Q: What does r²SCAN on HSE06 geometries give for a zirconium substitutional on aluminum paired with a lanthanum substitutional on aluminum in corundum (Al₂O₃) (charge +2, spin 1/2, about C1 symmetry, nucleus: O with 4 Al at 1.85 to 1.97 Å, 2.58 Å from the atom with the most spin) (remark: in a test radical the isotropic part was over 25% off the all-electron value)?
A: The isotropic ¹⁷O HFCC is -5.01 MHz and the axial component of the ¹⁷O hyperfine tensor, (A∥ − A_iso)/2 is -6.22 MHz.

Task: estimate the r²SCAN on HSE06 geometries result for a magnesium substitutional on hafnium in o-HfO₂ in Pca2₁ (charge -1, spin 1/2, about C1 symmetry, nucleus: O with 3 Hf at 2.05 to 2.14 Å, 2.83 Å from the atom with the most spin) (remark: this charge is never the stable one; the electron may be partly the host's own; in a test radical the isotropic part was over 25% off the all-electron value).
Answer: isotropic ¹⁷O HFCC -3.61 MHz and axial component of the ¹⁷O hyperfine tensor, (A∥ − A_iso)/2 -3.57 MHz